Relaxed structures from a DFT study of the aqueous cleavage of the Si-N bond of Si(SiH3)2(NH2)-NHSiH3 (a cluster model of silicon-rich nitride) by water (helped by H3PO4); 3 further explicit waters

They can include metastable forms and fragments. Learned potentials proposed many of the starting structures.

The reactants' complex (23 H, 2 N, 8 O, 1 P and 4 Si atoms, singlet), relaxed in B3LYP-D4 in a continuum of water:
38
pbc="F F F"
N -0.868 -1.012 2.085
Si 0.879 -0.982 1.462
Si 1.207 -3.064 0.422
Si 2.236 -0.657 3.353
N 0.971 0.307 0.342
Si 1.752 1.849 0.461
O 1.072 1.808 -3.562
O -1.324 -0.09 -1.595
P -1.912 1.302 -1.579
O -2.718 1.708 -0.385
O -0.766 2.385 -1.774
O -2.811 1.374 -2.917
O -1.821 1.619 2.165
O 0.65 -0.86 -3.26
O -2.444 -1.973 -0.04
H -0.994 -1.548 2.953
H -1.227 -0.036 2.25
H 0.677 -4.169 1.262
H 0.533 -3.085 -0.901
H 2.667 -3.26 0.225
H 3.663 -0.651 2.951
H 1.992 -1.798 4.274
H 1.902 0.611 4.049
H 0.366 0.178 -0.48
H 2.792 1.725 1.513
H 2.394 2.2 -0.828
H 0.839 2.953 0.848
H 1.93 2.07 -3.193
H 1.057 0.817 -3.509
H -1.512 -1.434 1.37
H -2.063 -1.323 -0.688
H -0.073 2.175 -2.478
H -2.157 1.677 1.231
H -2.594 1.786 2.724
H 1.31 -1.316 -2.716
H -0.091 -0.644 -2.637
H -2.212 -2.848 -0.385
H -3.301 2.208 -3.016

The products' complex (23 H, 2 N, 8 O, 1 P and 4 Si atoms, singlet), relaxed in B3LYP-D4 in a continuum of water:
38
pbc="F F F"
N -1.542 1.204 0.543
Si -1.461 2.599 -0.668
Si -2.539 1.805 -2.606
Si -2.455 4.462 0.36
N 1.682 -4.068 -1.324
Si 2.687 -4.285 0.098
O 0.137 2.878 -0.868
O 1.75 -1.553 -2.272
P 1.262 -0.465 -1.227
O -0.128 -0.792 -0.717
O 2.306 -0.608 -0.031
O 1.41 0.879 -1.897
O -0.682 -2.2 1.516
O 1.336 -0.525 2.394
O 0.116 1.972 2.751
H -1.041 0.37 0.132
H -1.046 1.45 1.426
H -1.767 0.693 -3.215
H -3.904 1.329 -2.261
H -2.646 2.922 -3.58
H -3.867 4.145 0.694
H -2.418 5.61 -0.58
H -1.718 4.811 1.602
H 1.974 -4.612 -2.141
H 2.019 -3.593 1.221
H 2.887 -5.714 0.458
H 4.01 -3.68 -0.181
H 0.689 -4.264 -1.172
H 0.682 2.13 -1.287
H 1.72 -2.511 -1.911
H -2.496 0.911 0.788
H 1.921 -0.538 0.904
H -0.335 -3.103 1.468
H -0.48 -1.796 0.633
H 0.579 -1.142 2.254
H 0.927 0.351 2.571
H -0.236 2.198 3.627
H 0.668 2.729 2.497

An intermediate (23 H, 2 N, 8 O, 1 P and 4 Si atoms, singlet), relaxed in B3LYP-D4 in a continuum of water:
38
pbc="F F F"
N 0.252 -1.548 -1.145
Si -1.033 -0.093 -0.619
Si -1.704 0.114 -2.87
Si -2.252 -1.474 0.844
N -2.212 1.55 -0.069
Si -1.668 3.124 -0.747
O 1.736 -2.721 1.188
O 0.94 2.065 2.022
P 1.243 0.846 1.205
O 0.262 0.815 -0.06
O 2.645 0.689 0.674
O 0.807 -0.418 2.074
O 4.149 -1.549 0.954
O -1.683 2.082 2.763
O 2.653 -0.048 -1.992
H -0.168 -2.275 -1.733
H 1.055 -1.145 -1.66
H -0.573 0.557 -3.727
H -2.134 -1.232 -3.339
H -2.838 1.06 -3.033
H -2.473 -0.803 2.15
H -3.585 -1.742 0.237
H -1.573 -2.776 1.069
H -2.172 1.632 0.968
H -0.912 2.857 -1.989
H -0.817 3.783 0.258
H -2.863 3.941 -1.053
H 2.695 -2.479 1.098
H 1.695 -3.482 1.786
H 0.669 -2.043 -0.34
H 3.654 -0.695 0.853
H -3.194 1.366 -0.304
H 4.605 -1.679 0.109
H 1.163 -1.311 1.785
H -0.71 2.092 2.57
H -1.826 1.266 3.265
H 3.458 -0.565 -2.143
H 2.709 0.238 -1.049

An intermediate (23 H, 2 N, 8 O, 1 P and 4 Si atoms, singlet), relaxed in B3LYP-D4 in a continuum of water:
38
pbc="F F F"
N 0.4 -1.815 -0.908
Si -0.671 -0.134 -0.668
Si -1.552 -0.291 -2.917
Si -2.495 -1.376 0.306
N -1.632 1.609 -0.327
Si -0.836 3.112 -0.911
O 2.178 -2.798 1.381
O 0.808 1.669 2.76
P 1.142 0.507 1.888
O -0.04 -0.026 1.055
O 2.295 0.832 0.842
O 1.682 -0.663 2.791
O 4.028 -1.307 0.089
O -1.815 2.391 2.499
O 0.764 0.814 -1.141
H -0.135 -2.58 -1.328
H 1.209 -1.661 -1.519
H -0.699 0.216 -4.043
H -1.868 -1.708 -3.279
H -2.848 0.447 -3.049
H -3.157 -0.648 1.433
H -3.606 -1.72 -0.639
H -2.054 -2.688 0.878
H -1.783 1.721 0.696
H -0.559 2.984 -2.354
H 0.364 3.372 -0.098
H -1.814 4.209 -0.704
H 2.946 -2.439 0.866
H 2.497 -3.592 1.836
H 0.783 -2.176 -0.024
H 3.513 -0.507 0.326
H -2.577 1.553 -0.724
H 3.995 -1.346 -0.88
H 1.867 -1.531 2.302
H -0.875 2.14 2.673
H -2.339 1.784 3.043
H 1.034 0.749 -2.068
H 1.849 0.901 -0.084

An intermediate (23 H, 2 N, 8 O, 1 P and 4 Si atoms, singlet), relaxed in B3LYP-D4 in a continuum of water:
38
pbc="F F F"
N -0.042 -1.724 -0.45
Si -1.072 -0.029 -0.268
Si -1.614 -0.057 -2.612
Si -3.079 -1.142 0.446
N -1.927 1.816 -0.06
Si -1.084 3.289 -0.682
O 1.911 -2.546 1.718
O -0.114 1.609 3.392
P 0.466 0.611 2.444
O -0.62 0.073 1.437
O 1.659 1.085 1.607
O 0.896 -0.667 3.3
O 3.438 -0.636 0.519
O 2.336 -0.451 -1.976
O 0.545 0.917 -0.652
H -0.63 -2.498 -0.774
H 0.73 -1.654 -1.124
H -2.837 0.762 -2.879
H -0.584 0.416 -3.588
H -1.96 -1.45 -3.034
H -2.785 -2.448 1.115
H -3.846 -0.332 1.442
H -4.056 -1.464 -0.642
H -2.109 1.929 0.945
H -0.741 3.051 -2.095
H 0.087 3.547 0.172
H -2.05 4.407 -0.577
H 2.624 -2.02 1.28
H 2.342 -3.313 2.124
H 0.388 -2.034 0.432
H 4.354 -0.444 0.771
H -2.861 1.773 -0.486
H 2.874 0.041 0.981
H 1.279 -1.413 2.752
H 2.92 -0.525 -1.181
H 2.876 -0.057 -2.678
H 1.177 0.499 -1.311
H 1.107 1.078 0.194

An intermediate (23 H, 2 N, 8 O, 1 P and 4 Si atoms, singlet), relaxed in B3LYP-D4 in a continuum of water:
38
pbc="F F F"
N -1.385 -2.816 -0.502
Si -0.126 -1.12 -0.361
Si 0.461 -1.74 1.828
Si 1.132 -1.852 -2.207
N -1.529 -0.096 -0.634
Si -2.831 -0.284 -1.771
O -2.702 0.072 1.994
O 2.184 2.322 0.76
P 1.2 1.809 -0.36
O 1.055 0.286 -0.162
O -0.107 2.534 -0.388
O 1.986 2.073 -1.698
O 1.137 2.285 3.14
O -1.345 2.519 2.116
O 4.21 0.726 -2.007
H -0.849 -3.656 -0.262
H -1.789 -3.013 -1.424
H 1.901 -2.121 1.858
H -0.312 -2.892 2.373
H 0.282 -0.588 2.748
H 2.567 -1.985 -1.828
H 0.698 -3.153 -2.79
H 1.053 -0.824 -3.282
H -2.386 -0.064 1.067
H -2.369 -0.862 -3.062
H -3.875 -1.194 -1.235
H -3.419 1.054 -2.01
H 4.064 -0.222 -1.85
H -3.665 0.152 1.92
H -2.168 -2.781 0.16
H 0.177 2.37 2.886
H -1.263 0.894 -0.56
H 1.345 3.089 3.64
H 2.844 1.549 -1.806
H -1.863 1.681 2.147
H -0.994 2.556 1.197
H 4.872 0.985 -1.345
H 1.807 2.308 1.707

An intermediate (23 H, 2 N, 8 O, 1 P and 4 Si atoms, singlet), relaxed in B3LYP-D4 in a continuum of water:
38
pbc="F F F"
N -0.161 -2.107 -0.923
Si -1.232 -0.467 -0.593
Si -2.5 -0.785 -2.553
Si -2.183 -1.279 1.405
N -2.281 1.437 -0.229
Si -1.829 2.716 -1.398
O 1.757 -1.962 1.245
O 0.951 2.129 3.915
P 1.254 1.347 2.68
O 0.715 1.885 1.371
O 2.85 1.203 2.567
O 0.719 -0.147 2.907
O 3.676 -0.219 0.429
O 2.496 0.244 -1.941
O 0.155 0.44 -0.642
H -0.701 -2.979 -0.945
H 0.358 -2.061 -1.807
H -1.656 -0.641 -3.77
H -3.031 -2.176 -2.531
H -3.646 0.155 -2.65
H -1.395 -2.39 1.999
H -2.368 -0.204 2.41
H -3.531 -1.811 1.058
H -2.031 1.73 0.723
H -2.966 3.649 -1.564
H -1.528 2.068 -2.692
H -0.648 3.421 -0.868
H 2.554 -1.462 0.938
H 2.094 -2.748 1.702
H 0.553 -2.2 -0.174
H 4.621 -0.416 0.345
H -3.295 1.278 -0.211
H 3.166 0.735 1.746
H 1.077 -0.835 2.276
H 2.666 1.101 -2.36
H 3.349 0.01 -0.484
H 1.589 0.32 -1.546
H 0.383 1.022 0.164

A reactant or product on its own (9 H, 1 N, 1 O and 3 Si atoms, singlet), relaxed in B3LYP-D4 in a continuum of water:
14
pbc="F F F"
N 0.89 1.496 -0.442
Si 0.646 -0.383 -0.183
O 2.002 -1.089 -0.557
Si -1.209 -0.831 -1.581
Si 0.022 -0.471 2.099
H 0.064 2.066 -0.211
H 1.665 1.854 0.134
H 1.136 1.714 -1.417
H -0.872 -0.619 -3.017
H -1.622 -2.25 -1.408
H -2.377 0.031 -1.245
H -1.174 0.369 2.386
H 1.134 -0.011 2.977
H -0.305 -1.875 2.466
